MgZnC₂N₄ (R-3m, rhombohedral) by HSE06 → calculated band gap 4.13 eV
YIn₅AlN₇ (R3m, rhombohedral) by HSE06 → calculated band gap 1.71 eV